{"compound": "CrNi5", "space_group": "Cmmm", "method": "r2SCAN+rVV10", "remark": "doubtful: it includes the strain energy of another functional's geometry", "energy of formation [eV per atom]": 0.0}